First-principles data

| crystal | case | method | remark | result |
|---|---|---|---|---|
| amorphous InGaZnO4 | O atom (bonded to 2 In and 2 Ga; 2.72 Å from the defect) at an O vacancy (charge +2; the missing O was bonded to 3 In and 1 Zn; nearest metals In at 2.2 Å, In at 2.4 Å, Zn at 2.5 Å, In at 2.5 Å and Zn at 3.1 Å) | r2SCAN | not checked against measurements; a learned potential made the glass; without the cell's charged background, about 0.2 eV higher per unit of positive charge; with the core hole its sign may differ | O 1s binding energy shift in the initial-state approximation, relative to the O mean in the pristine film 0.60 eV; initial-state O 1s core-level binding energy shift relative to the same atom in the defect-free structure 0.63 eV |
| amorphous SiO2 with 4.1 OH per nm² | reaction OH* + phenol → OPh* + H2O, 1.45 nm² cell, gas at 10 Pa | transition-state theory on optB88-vdW//r2SCAN+rVV10 | r2SCAN+rVV10 missed its lab check on sticking probabilities; one patch of a glass that a learned potential made; the adsorbed and transition states count from slightly different forms of the surface; the slab has a lower form | log10 of the net rate per site in s⁻¹ at 150 °C, ignoring competing reactions -3.7; log10 of the net rate per site in s⁻¹ at 250 °C, ignoring competing reactions -2.5; log10 of the net rate per site in s⁻¹ at 350 °C, ignoring competing reactions -2.2; log10 of the net rate per site in s⁻¹ at 450 °C, ignoring competing reactions -1.9 |
| chlorinated (-111)-oriented slab of monoclinic HfO2 with 9.2 × 10¹⁴ chlorine atoms per cm² | reaction Hf* + 4 Cl* + 4 CH4(g) → Hf vacancy + Hf(CH3)4(g) + 4 HCl(g) at a top Hf atom (originally bonded to 4 O and 3 Cl), 1.31 nm^2 surface supercell | rev-vdW-DF2//r2SCAN+rVV10 | r2SCAN+rVV10 missed its lab check on which materials etch; includes the strain of a crowded layer; may include a rearrangement of the surface | overall reaction energy per atom removed 9.57 eV |